Calculations on Pt thermal ALD on the Pt(111) surface with Pt(acac)2 as the precursor and (CH3)2NNH2 as the co-reactant (doses: 10 Pa for 2 s then 100 Pa for 10 s, with 5 s purges, acac: acetylacetonate) with a mean-field microkinetic model on optB88-vdW//rev-vdW-DF2 (worse than guessing on published processes) (remark: this model missed its lab check; the model has no sink for the precursor's carbon, so any that stays limits growth; unlimited, CVD-like growth from an endless supply of gas, with solid C favoured) yield a net Pt growth per cycle (400 °C) of 3.5 atoms/nm².